Computed values

| Formula | Space group | System | Method | Remark | Result |
|---|---|---|---|---|---|
| the gas-phase dissociation MoCl(NCMe)⁻ (rearranged) → Mo(NCMe)⁻ + Cl | - | NCMe: acetonitrile | ωB97M-V//ωB97X-D3(BJ) | not checked against measurements; the ion may have a lower form; a ground state's spin is unsure | dissociation energy at 0 K 5.47 eV |
| interstitial metal atom, Ag, in organosilicate low-k dielectric (SiCOH) with [CH3]/[Si] = 2/3 | - | q = +1, mean over supercells | r²SCAN | the glass is a bond-switching model | Bader charge of Ag (at the start of migration) 0.72 e; net spin moment (at the start of migration) 0.0 μB; distance from Ag to its nearest atom (at the start of migration) 2.27 Å; strain energy of the glass (at the start of migration) 0.38 eV |
| β-Si3N4(0001) with 6.0 NH2 and 6.0 NH per nm² | - | band of the Mo-N stretch of N bonded to C and Mo (mixed with the C-N stretch of N bonded to C and Mo; bend of NH bonded to Mo and Si; one mode per cell) at the reacting site after the step N-H* + Mo(NtBu)2(NMe2)2 → N-Mo(NtBu)2(NMe2)* + HNMe2, 1.5 nm² cell | r2SCAN+rVV10 | the product may have lower forms | mean length of the stretching bonds 1.772 Å; Cartesian force constant between the bond's two atoms (along the bond) 34.5 eV/Å²; share of the named motion in the band 32 % |
| thermal (non-plasma) ALD process for TiSi2 on Si-terminated C49-TiSi2(021), in the axis setting a < c < b, with sequential Ti(CH3CH(CH3)O)4 and SiH3Cl exposures | - | doses: 10 Pa for 2 s then 100 Pa for 10 s, with 5 s purges | a mean-field microkinetic model on RPBE//rev-vdW-DF2 (worse than guessing on published processes) | this model missed its lab check; growth from the precursor alone may be false; the model has no sink for the precursor's carbon, so any that stays limits growth; saturation is unsure, as dense layers rebuild the surface; no growth of TiSi2; that may be false, as this functional puts deposition too far uphill | net Si growth per cycle (400 °C) 0.013 atoms/nm²; net Ti growth per cycle (400 °C) 0.00 atoms/nm² |
| bare In0.5Ga0.5As(110) | - | Xe atom (no bond to the surface) of reacted XeF2 (split into Xe (with no bond to the surface), F (on Ga) and F (on As)), coverage 0.69 per nm² | HSE06 ΔSCF on r2SCAN+rVV10 geometries | its lab check passed, but had no case like this; the alloy is an ordered stand-in; other products may be lower | core-level Xe 3d5/2 binding energy (from the vacuum level of the adsorbate-free surface, calibrated to one measured line) 675.13 eV |
| zinc-blende GaAs | F-43m | Cr on Ga's site, charge -1, spin 2, about Cs symmetry, nucleus: Ga with 4 As at 2.44 to 2.47 Å, 3.99 Å from the atom with the most spin, mean of 4 alike | r2SCAN on HSE06 geometries | - | net spin on the atom (in its Voronoi cell) 0.013 electrons |
| GaSb | F-43m | recoiling Ga atom, bonded to 4 Sb, 144-atom cell at 0 K, kicked about 3° off [110], 38° from pointing at a bonded neighbour, on a line that passes 0.2 Å from the Ga atom 4.3 Å ahead, one trajectory after a recoil of 8.29 eV | r2SCAN molecular dynamics | - | kinetic energy of the struck atom (at 5.19 fs) 8.05 eV; kinetic energy of the struck atom (at 7.57 fs) 7.78 eV; kinetic energy of the struck atom (at 12.48 fs) 6.95 eV; kinetic energy of the struck atom (at 17.72 fs) 5.80 eV; kinetic energy of the struck atom (at 26.6 fs) 4.36 eV; kinetic energy of the struck atom (at 39.79 fs) 4.11 eV |
| interstitial hydrogen near the interface between amorphous Al2O3 and bixbyite In2O3(001) | - | 7.3 Å from interface 1 on the bixbyite In2O3 side, q = +1: bonded to 1 O, q = -1: bonded to 2 In | HSE | one site in one model; its depth differs with its charge | length of the H atom's shortest bond, to O (charge state +1) 0.981 Å |